zincblende GeSi, (1 1 0) surface, 5.9 Å film, hydrogen-capped by r²SCAN -> E_vac − E_VBM 4.85 eV
S8Sn3Zr (space group C2/m), 2D slab, 1 layer by LDA -> E_vac − E_VBM 6.78 eV
Al2H8Mg (space group P-3m1), 2D slab, 3 layers by SCAN -> E_vac − E_VBM 8.13 eV
AlSb, thin (11-20)-oriented layer, about 11 Å thick, with As for the outermost Sb by HSE -> E_vac − E_VBM 5.65 eV
AlKMo2O8 (space group P-3m1), (10-10) surface, 4.9 Å film by GGA-PBE -> E_vac − E_VBM 6.30 eV
BP (space group P6_3/mmc), 2D slab, 1 layer by r²SCAN -> E_vac − E_VBM 5.27 eV
BiIn2SbTe6, 2D slab by HSE (remark: doubtful) -> E_vac − E_VBM 5.45 eV
SeTe5 (space group P2), (1 0 0) surface, 5.8 Å film by rSCAN -> E_vac − E_VBM 5.59 eV
orthorhombic GeN2Zn (space group Pna2_1), (1 0 0) surface, 10.9 Å film by GGA-PBEsol -> E_vac − E_VBM 5.55 eV
GeSe4Sn (space group P2/m), 2D slab, 1 layer by PBE+D3 -> E_vac − E_VBM 5.72 eV
LaO6Y3 (space group P3m1), (11-20) surface, 7.4 Å film by HSE06+D3(BJ) -> E_vac − E_VBM 5.05 eV
Janus PtSSe, 2D slab, 1 layer by LDA (remark: doubtful) -> E_vac − E_VBM 6.23 eV